Q: What does DFT (r2SCAN) give for Ca5V3O12 (Pnma) (remark: the magnetic order is undecided)?
A: The magnetization is 0.04 T, the magnitude of the spin polarization at the Fermi level is 100 % and the energy of the lowest non-ferromagnetic order relative to the ferromagnetic state is 0.0 meV per magnetic atom.